Calculated properties

[BEEF-vdW] Ga2Ag2Pr (I4/mmm, No. 139): electronic DOS in a window of about ±0.2 eV centered on the Fermi energy = 3.290 states/eV per atom, spin polarization near EF = 78.34 %, largest on-site spin moment = 2.180 μ_B
[DFT (r2SCAN)] Pd2CuGa (P4/mmm), -1.6% biaxial strain in the (001) plane: minimum optical phonon frequency ω_min at the Γ point (imaginary modes negative) = 114.0 cm⁻¹
[SevenNet-0 (machine-learned potential)] Ag9Zn (P4/m): G_VRH = 14.12 GPa, VRH Young's modulus = 40.22 GPa, C11 = 105.0 GPa, C12 = 78.61 GPa, C13 = 81.91 GPa, C33 = 98.41 GPa
[DFT (PBEsol)] TaYMgSrO6 (F-43m, No. 216), on the lattice of BaMgYTaO6: mh* (harmonic average over directions) = 1.145 m_0
[mBEEF] Ni2Co3RuTa2 (Cmmm, No. 65): calculated E_gap = 0.00 eV
[DFT-LDA] IrPt5Cu4 (P4/mmm) (remark: doubtful: it includes the strain energy of another functional's geometry): enthalpy of formation = -0.06 eV per atom
[DFT (r2SCAN)] Ni3PdFePt3 (P4mm, No. 99): V/N = 13.2 Å^3/atom
[SevenNet-l3i5 (machine-learned potential)] Sc2LaMg3 (P4/mmm, No. 123) (remark: doubtful: it relaxed to a cell whose proportions differ from the given one's by over 8%; without LO-TO splitting): maximum zone-center phonon frequency (no LO-TO splitting) = 225 cm⁻¹
[SevenNet-l3i5 (machine-learned potential)] ordered Sr0.25Ca0.75O3 (C2, No. 5): enthalpy of formation = -1.37 eV per atom
[DFT (PBEsol)] Cs3NaPd2H4 (Amm2): mass per unit volume = 4.431 g cm⁻³, average distance from each atom to its closest neighbor = 2.193 angstrom, lattice constant a = 5.930 angstrom, unit cell dimension b = 5.920 angstrom, cell length c = 13.63 angstrom, average distance from the Na site to its 5 nearest neighbors = 3.047 angstrom
[DFT (r2SCAN)] Ni2MgSi2 (Cmcm, No. 63): lattice constant a = 6.331 angstrom, unit cell dimension b = 5.120 angstrom, cell length c = 8.584 angstrom, mass per unit volume = 4.724 g cm⁻³, average distance from each atom to its closest neighbor = 2.349 angstrom
[SevenNet-0 (machine-learned potential)] Ta7Co (Pm-3) (remark: without LO-TO splitting): maximum zone-center phonon frequency (no LO-TO splitting) = 193 cm⁻¹